First-principles data

Calculations on a free-standing 2D crystal of Hf3ZrSeS7 with PET-OMat-S+D3(BJ) (machine-learned potential) yield an alloy formation energy referenced to the corresponding Hf3ZrS8 and Hf3ZrSe8 sheets of 0.749 meV/atom.